Simulation summary

KAgO2 (No. 63) by r²SCAN, averaged at 300 K => average hole effective mass 3.12 m_0
Hg2AsCl (No. 51) by r²SCAN+D4 => average volume per atom 29 Å3/atom
Th2In (No. 194) by r2SCAN => E_f -0.2 eV/atom
CaHo3Ni4B16 (P4/nmm) by r2SCAN => E_f -0.6 eV/atom
K2RhInH6 (No. 225) by r2SCAN => average volume per atom 13 Å3/atom
calcium chloride (CaCl2) (No. 65) by HSE06 => calculated lowest direct bandgap 6.16 eV, mass density 2.04 g/cc, decomposition energy ΔEd (compound minus competing phases) 73 meV/atom; vs measured: CaCl2 (Pnnm): band gap 10.5 eV (single crystal, XPS and quantum yield), density 2.15 g/cm³ (given as specific gravity)
NaAgNb2O6 (No. 26) by r2SCAN => E_f -2.4 eV/atom
strontium aluminosilicate (SrAl2Si2O8) (No. 147) by r2SCAN => mass density 3.04 g/cc, decomposition energy ΔEd (compound minus competing phases) 7 meV/atom, cohesive energy 6.42 eV/atom; vs measured: SrAl2Si2O8 (triclinic, P-1): density 3.12 g/cm³